Simulation summary

C₇H₄Cl₂O (P2₁), -1.5% biaxial strain parallel to (001)
functional: HSE06+D3
remark: doubtful
directional harmonic mean hole mass ⟨1/mh*⟩⁻¹: 2.624 m₀

BaCaGeS4 (P21/m), -3% uniaxial strain along [100], other dimensions held
functional: DFT (PBEsol)
directional harmonic mean hole mass ⟨1/mh*⟩⁻¹: 0.618 m₀
E_strain: 5.560 meV/atom
stress along the uniaxial loading direction (positive for tension): -2.299 GPa

perovskite CsCdF₃
functional: PBEsol+D3(BJ)
remark: doubtful
directional harmonic mean hole mass ⟨1/mh*⟩⁻¹: 0.992 m₀

BaHfAsPO₈ (Cm), +2.4% biaxial strain parallel to (100)
functional: hybrid DFT (HSE06)
remark: doubtful
directional harmonic mean hole mass ⟨1/mh*⟩⁻¹: 3.664 m₀

C₂N₂Se₃ (Pnma), at a pressure of 2 GPa
functional: r²SCAN+D4
remark: doubtful
directional harmonic mean hole mass ⟨1/mh*⟩⁻¹: 1.181 m₀

ZrPtS₃Se (Pm)
functional: DFT-LDA
directional harmonic mean hole mass ⟨1/mh*⟩⁻¹: 0.934 m₀

PSF₃ (Pmn2₁), at a pressure of 6 GPa
functional: r²SCAN+D3(BJ)
directional harmonic mean hole mass ⟨1/mh*⟩⁻¹: 1.410 m₀

B₂PAs (R3m), +2.4% biaxial strain in (101̄0), no Poisson relaxation
functional: GFN1-xTB (tight binding)
directional harmonic mean hole mass ⟨1/mh*⟩⁻¹: 0.225 m₀
E_strain: 17.46 meV/atom
average in-plane normal stress (+ tensile, − compressive): 8.799 GPa

pyrite-type PtN₂, uniaxial strain ε = +1% along [001]
functional: LAK
remark: doubtful
directional harmonic mean hole mass ⟨1/mh*⟩⁻¹: 0.267 m₀

MgB2GeO6 (R-3), +1.5% shear strain between [1-100] and [0001]
functional: DFT-LDA
directional harmonic mean hole mass ⟨1/mh*⟩⁻¹: 1.528 m₀
E_strain: 0.483 meV/atom
tangential stress: 1.205 GPa

Cu₄Zn₂SiGeS₈ (C2), uniaxial strain ε = +2% along [010]
functional: DFT (r2SCAN)
directional harmonic mean hole mass ⟨1/mh*⟩⁻¹: 0.713 m₀
E_strain: 1.472 meV/atom
stress along the uniaxial loading direction (positive for tension): 1.337 GPa

6H-ZnS (P6₃mc)
functional: DFT (r2SCAN)
directional harmonic mean hole mass ⟨1/mh*⟩⁻¹: 0.436 m₀
lab value: ZnS (phase not stated): hole mass 0.58 m_e